{"formula": "interfacial N diffusion step in Si(001)/SiO2 (model B, entry 21, path Si⁰→Si²⁺→O, r(Si-Si) = 2.35 Å, θ(Si-O-Si) = 142°, strain = -1.2%)", "xc": "PET-MAD (a learned potential)", "energy change in the hop [eV]": 4.02, "migration barrier [eV]": 4.64}
{"formula": "interstitial P in the amorphous film of an a-Zr0.50Si0.50/Si contact (site 2, 3 Zr and 3 Si neighbors, sample 2)", "xc": "a tunnelling model on HSE06+SOC", "log10 of the contact resistivity in Ω cm²": -8.72}
{"formula": "Al for Ge in plane 1 (site 3, with 2 Ti, 1 Ge and 2 Si as neighbours) at a contact of amorphous Ti0.33(Si,Ge)0.67 on Si0.5Ge0.5, sample 3", "xc": "DFT (r2SCAN)", "volume added by the dopant [Å³]": 0.0229, "energy left once the dopant is taken out [eV]": 0.00053, "volume change left once the dopant is taken out, in size [Å³]": 0.080}
{"formula": "Σ = 3 (112) boundary in molybdenum with one O_Mo per 2× cell at the site of large free volume", "xc": "r2SCAN (relaxing)", "segregation energy per defect [eV]": -0.142, "excess volume [Å]": 0.606}